| compound | space group | method | result |
|---|---|---|---|
| NaBe4As3 | R-3m | DFT-PBEsol | Debye temperature from elastic wave velocities 438.8 K |
| GeSbTe3 | R3m | rVV10 | cell parameter a 4.213 Å; c-axis lattice parameter 31.04 Å; density 6.026 g/cm^3; mean nearest-neighbour (NN) spacing 2.995 Å |
| ordered HfSi0.25Ge0.75 | Pm | SCAN | D(E) averaged from about 0.4 eV below to about 0.4 eV above EF 0.266 states/eV per atom |
| Cd2Mg3ZnTe6 | P1 | DFT-PBEsol | cell parameter a 7.822 Å; b 7.824 Å; c-axis lattice parameter 7.827 Å; density 4.784 g/cm^3; mean nearest-neighbour (NN) spacing 2.722 Å |